compound & symmetry & system & theory & remark & result \\
\hline
potassium hexafluorophosphate & R$\bar{3}$, rhombohedral & - & r²SCAN & - & ω$_{max}$ 910 cm⁻¹; maximum ω$_{LO}$(Γ) 910 cm⁻¹; average phonon wavenumber 380 cm⁻¹; Debye temperature Θ$_D$ based on the mean phonon frequency ⟨ω⟩ 729 K; largest gap in the phonon spectrum 151 cm⁻¹; zero-point vibrational energy 70.7 meV per atom \\
thortveitite (scandium disilicate) & - & electron transport & HSE06 with spin–orbit coupling & - & thermoelectric power at 900 K and a carrier density of 1e+18 cm⁻³ -720 μV/K; thermoelectric power at 900 K and a carrier density of 1e+19 cm⁻³ -522 μV/K; thermoelectric power at 900 K and a carrier density of 1e+20 cm⁻³ -326 μV/K; thermoelectric power at 900 K and a carrier density of 1e+21 cm⁻³ -144 μV/K \\
Sr$_2$AlGeAs & P2$_1$/m, monoclinic & - & r2SCAN and r2SCAN+rVV10 & - & static dielectric constant 20 \\
BaFe4O7 & P63/m & at 300 K & r2SCAN+U & - & phonon thermal conductivity 4.1 W m⁻¹ K⁻¹; lattice thermal conductivity without isotope scattering 4.2 W m⁻¹ K⁻¹; lattice thermal conductivity at a grain size of 100 nm 2.8 W m⁻¹ K⁻¹; lattice thermal diffusivity 1.7 mm²/s; constant-volume heat capacity 2.44 MJ/(m³ K); C$_v$-weighted anharmonic phonon linewidth as % of frequency 2.5 \\
Ca$_2$MgBiSb & Cmc2$_1$, orthorhombic & electron transport & r2SCAN with spin–orbit coupling & The undoped crystal's own electrons and holes change the coefficient by 10 μV/K or more up to 10¹⁹ per cm³ at 600 K and up to 10¹⁹ at 900 K, and the second set's often at heavier doping and lower temperature too. Those values hang on the gap, and on giving electrons and holes the same relaxation time. r2SCAN usually makes a gap too narrow. HSE06 gives these bands a gap of 0.35 eV & thermoelectric power at 600 K and a carrier density of 1e+18 cm⁻³ -116 μV/K; thermoelectric power at 600 K and a carrier density of 1e+19 cm⁻³ -270 μV/K; thermoelectric power at 600 K and a carrier density of 1e+20 cm⁻³ -116 μV/K \\
Ru$_{3}$UB$_{2}$ & P6/mmm & - & r²SCAN & has imaginary modes & softest phonon mode frequency (negative if unstable) -55 cm⁻¹; ω$_{max}$ 748 cm⁻¹ \\
Ga$_2$GeS & I$\bar{4}$2d, tetragonal & valence-band holes & HSE06 with spin–orbit coupling & - & highest power factor normalised by the relaxation time at 300 K 29 ×10¹⁰ W/(m K² s); highest power factor normalised by the relaxation time at 600 K 65 ×10¹⁰ W/(m K² s); highest power factor normalised by the relaxation time at 900 K 93 ×10¹⁰ W/(m K² s) \\
zirconium phosphate sulfate & Cc, monoclinic & - & r²SCAN & - & C$_{11}$ 174 GPa; C$_{12}$ 91.9 GPa; C$_{13}$ 68.2 GPa; C$_{22}$ 175 GPa; C$_{23}$ 67.8 GPa; C$_{33}$ 61.5 GPa \\
Zr3Cu4Si6 & I4/mmm & - & r²SCAN & - & one-dimensional r.m.s. amplitude of vibration of zirconium atoms at 0 K 0.034 angstrom; one-dimensional r.m.s. amplitude of vibration of copper atoms at 0 K 0.041 angstrom; one-dimensional r.m.s. amplitude of vibration of silicon atoms at 0 K 0.048 angstrom \\
V2MoF8 & C2/m & - & r2SCAN+U & - & average V vibrational frequency ω$_{av}$ 282 cm⁻¹; average Mo vibrational frequency ω$_{av}$ 224 cm⁻¹; average F vibrational frequency ω$_{av}$ 293 cm⁻¹ \\
LaAg$_2$Si$_2$ & I4/mmm, tetragonal & - & r²SCAN & without LO-TO splitting & top zone-centre optical mode 430 cm⁻¹ \\
YMgCuP$_2$ & P3m1, trigonal & - & r²SCAN & - & ε$_∞$ 12.1; lattice contribution to the static dielectric constant 8.70; refr. index 3.48; optical anisotropy Δn 0.018; reflectance in the transparent region below the gap 0.306; high-frequency polarizability α$_∞$ 17.8 Å³ per formula unit \\
orpiment (arsenic(III) sulfide) & P2$_1$/c, monoclinic & valence-band holes & r2SCAN with spin–orbit coupling & - & thermoelectric power at 300 K and a carrier density of 1e+18 cm⁻³ 570 μV/K; thermoelectric power at 300 K and a carrier density of 1e+19 cm⁻³ 372 μV/K; thermoelectric power at 300 K and a carrier density of 1e+20 cm⁻³ 183 μV/K; thermoelectric power at 300 K and a carrier density of 1e+21 cm⁻³ 52 μV/K \\
Ba$_2$SrO$_3$ & P$\bar{3}$m1, trigonal & valence-band holes & r2SCAN with spin–orbit coupling & - & highest power factor normalised by the relaxation time at 300 K 26 ×10¹⁰ W/(m K² s); highest power factor normalised by the relaxation time at 600 K 46 ×10¹⁰ W/(m K² s); highest power factor normalised by the relaxation time at 900 K 54 ×10¹⁰ W/(m K² s) \\
X2-Y2SiO5 & C2/c & at 300 K & r²SCAN & - & 50% thermal conductivity accumulation frequency 58 cm⁻¹; 90% thermal conductivity accumulation frequency 172 cm⁻¹ \\
CaZn$_3$O$_4$ & Cm, monoclinic & - & r²SCAN & signs depend on the cell's orientation & r13 (ionic) 0.04 pm/V; r51 (ionic) 0.09 pm/V; r33 (ionic) -0.13 pm/V; r23 (ionic) -0.49 pm/V; r62 (ionic) 0.20 pm/V; r21 (ionic) -0.03 pm/V \\
Mg$_3$MnO$_4$ & Pmmm, orthorhombic & temperature: 300 K & r2SCAN+U & - & upper cut-off frequency enclosing 50% of the integrated spectral thermal conductivity κ(ω) for 100 nm grains 166 cm⁻¹; upper cut-off frequency enclosing 90% of the integrated spectral thermal conductivity κ(ω) for 100 nm grains 376 cm⁻¹ \\
hexagonal diamond silicon & - & - & r²SCAN & - & average on-site IFC (Si) 219 N/m \\
Ba$_3$Mn$_2$S$_7$ & I4/mmm, tetragonal & temperature: 300 K & r²SCAN & - & median group speed of heat-carrying modes in the direction of poorest heat conduction 1.7 km s⁻¹; median lifetime of heat-carrying phonons along the direction of lowest thermal conductivity 4.0 ps \\
BiTeSe & C2/m & - & r2SCAN and r2SCAN+rVV10 & - & highest polar longitudinal optical phonon frequency 190 cm⁻¹ \\
Ba$_2$Sr$_2$P$_2$O & I4/mmm, tetragonal & - & r2SCAN+rVV10 & without LO-TO splitting & top zone-centre optical mode 351 cm⁻¹ \\
ZnHfN$_2$ & I$\bar{4}$2d, tetragonal & - & r²SCAN & signs depend on the cell's orientation & piezoelectric constant d14 1.5 pC/N; piezoelectric constant d36 -1.0 pC/N \\
LiGe$_2$N$_3$ & Cmc2$_1$, orthorhombic & temperature: 600 K & r²SCAN & - & phonon thermal conductivity 23 W m⁻¹ K⁻¹; lattice thermal conductivity without isotope scattering 24 W m⁻¹ K⁻¹; lattice thermal conductivity at a grain size of 100 nm 13 W m⁻¹ K⁻¹; lattice thermal diffusivity 6.9 mm²/s; constant-volume heat capacity 3.33 MJ/(m³ K); C$_v$-weighted anharmonic phonon linewidth as % of frequency 1.3 \\
Zr$_2$Sb & I4/mmm, tetragonal & - & PBEsol with spin–orbit coupling & - & plasma frequency along the a axis 4.0 eV; Drude plasma energy ħω_p in the c direction 2.6 eV \\
BaRh2Ge2 & I4/mmm & - & HSE06 with spin–orbit coupling & - & intrinsic σ/τ along the a axis at 300 K 160 ×10¹⁸ per Ω m s; intrinsic σ/τ along the a axis at 600 K 170 ×10¹⁸ per Ω m s; intrinsic σ/τ along the a axis at 900 K 170 ×10¹⁸ per Ω m s; ratio of c-axis electrical conductivity to relaxation time at 300 K without doping 360 ×10¹⁸ per Ω m s; ratio of c-axis electrical conductivity to relaxation time at 600 K without doping 360 ×10¹⁸ per Ω m s; ratio of c-axis electrical conductivity to relaxation time at 900 K without doping 370 ×10¹⁸ per Ω m s \\
Ba$_7$Nb(BO$_3$)$_6$ & R$\bar{3}$, rhombohedral & - & HSE06 & - & ε$_∞$ 3.09; refr. index 1.76; optical anisotropy Δn 0.019; reflectance in the transparent region below the gap 0.075; high-frequency polarizability α$_∞$ 46.8 Å³ per formula unit \\
Ba4OBr6 & P63mc & electrons & r2SCAN with spin–orbit coupling & - & highest power factor normalised by the relaxation time at 300 K 13 ×10¹⁰ W/(m K² s); highest power factor normalised by the relaxation time at 600 K 25 ×10¹⁰ W/(m K² s); highest power factor normalised by the relaxation time at 900 K 30 ×10¹⁰ W/(m K² s) \\
weberite (Na$_2$MgAlF$_7$) & - & electron transport & HSE06 with spin–orbit coupling & - & thermoelectric power at 600 K and a carrier density of 1e+18 cm⁻³ -512 μV/K; thermoelectric power at 600 K and a carrier density of 1e+19 cm⁻³ -315 μV/K; thermoelectric power at 600 K and a carrier density of 1e+20 cm⁻³ -137 μV/K \\
Ca$_5$MnP$_4$ & Cm, monoclinic & - & r²SCAN & - & specific isochoric heat capacity c$_v$ at T = 298 K 0.608 J/(g K) \\
AuAsF$_6$ & Ia$\bar{3}$, cubic & - & r²SCAN & has imaginary modes & ε$_∞$ 2.73; refr. index 1.65; optical anisotropy Δn 0.000; reflectance in the transparent region below the gap 0.061; high-frequency polarizability α$_∞$ 9.38 Å³ per formula unit; highest polar longitudinal optical phonon frequency 707 cm⁻¹ \\
YVF$_5$ & C2/c, monoclinic & - & r2SCAN+U and HSE06 & - & ε$_∞$ 2.18; lattice contribution to the static dielectric constant 3.76; refr. index 1.48; optical anisotropy Δn 0.035; reflectance in the transparent region below the gap 0.037; high-frequency polarizability α$_∞$ 7.11 Å³ per formula unit \\
Mg2Pt & I4/mcm & - & r²SCAN & - & direction-averaged coefficient of linear thermal expansion (CLTE) at 300 K 12.0 10⁻⁶/K; mean α$_L$ (300–1000 K) 12.8 10⁻⁶/K; coefficient of thermal expansion at 300 K in the full quasiharmonic approximation 12.8 10⁻⁶/K; electronic thermal expansion coefficient α$_{el}$ 0.1 10⁻⁶/K; thermodynamic Gruneisen parameter (300 K) 1.30; thermal pressure coefficient at 300 K 2.7 MPa/K \\